We ran r2SCAN on orthorhombic CaNi$_{5}$Si$_{2}$ in Immm and found that its elastic shear modulus is 72.7 GPa, its Young's modulus (Y) is 185 GPa, its Poisson ratio (ν) is 0.27, its calculated density is 6.11 g/cm^3, its B is 134 GPa and its universal anisotropy factor A$_{U}$ is 0.54.

When monoclinic TlF$_{4}$ in C2/m is calculated with r2SCAN+rVV10, the formation energy is -1.5 eV/atom.

When Y5GeS4 in I4/m is calculated with r2SCAN, the real part ε$_{1}$ of the complex permittivity for 633 nm light is 2.0 and the imaginary permittivity ε″ at 633 nm is 3.1.

When CsInO2 in Pna21 is calculated with r2SCAN, the average electron effective mass is 0.38 m0.

We ran r2SCAN on trigonal Tm$_{2}$O$_{2}$(CN$_{2}$) in P-3m1 and found that its bulk elastic modulus is 143 GPa.

We ran r2SCAN on EuV2O6(IO3) in Pbcm and found that its average partial charge on europium by Bader partitioning is 2.25 e, its average partial charge on vanadium by Bader partitioning is 2.30 e, its average partial charge on iodine by Bader partitioning is 2.75 e and its average partial charge on oxygen by Bader partitioning is -1.07 e.

We ran r2SCAN+rVV10 on triclinic C$_{9}$H$_{6}$N$_{2}$O$_{2}$S in P-1 and found that its formation energy is -0.2 eV/atom.

When cubic Mg$_{2}$CrH$_{6}$ in Fm-3m is calculated with r2SCAN, the imaginary dielectric function ε$_{2}$ (interband only) at 3 eV is 1.8 and the imaginary dielectric function ε$_{2}$ (interband only) at 5 eV is 2.2.

We ran r2SCAN on orthorhombic Zr$_{2}$PdAu in Pmc2$_{1}$ and found that its DOS at E$_{F}$ is 0.91 per eV per atom.

We ran r2SCAN on V3Fe in P4/mmm and found that its formation energy is -0.1 eV/atom.

We ran r2SCAN+rVV10 on InGaS2 in C2/c and found that its closest Ga–S contact distance is 2.28 Å and its closest In–S contact distance is 2.95 Å.

We ran r2SCAN on NbW4 in C2/m and found that its unscreened plasma energy of the conduction electrons is 7.09 eV, its smallest eigenvalue of the unscreened plasma frequency tensor is 6.99 eV, its lowest plasmon frequency is 15.44 eV, its plasmonic quality factor −ε$_{1}$/ε$_{2}$ at 633 nm is 0.10, its solar absorptance α$_{s}$ (opaque) is 36 % and its luminous transmittance T$_{lum}$ for a 10 nm thin film is 20 %.

We ran r2SCAN+rVV10 on monoclinic Ba$_{4}$BiSbAt$_{2}$ in P2/m and found that its closest Ba–Sb contact distance is 3.43 Å, its closest Ba–Bi contact distance is 3.46 Å and its closest Ba–At contact distance is 3.77 Å.

When rhombohedral Ba$_{8}$Pd$_{3}$Au in R-3m is calculated with r2SCAN+rVV10, the net magnetic moment μ is 0.1 μ_B/atom.

We ran r2SCAN on ErB2C2 in P4/mbm and found that its DOS at E$_{F}$ is 0.17 per eV per atom.

We ran r2SCAN on tetragonal VNi$_{6}$Ge in P4/mmm and found that its reflectivity (450 nm) is 63 %, its reflectivity (550 nm) is 68 %, its reflectivity (633 nm) is 68 % and its reflectivity (650 nm) is 68 %.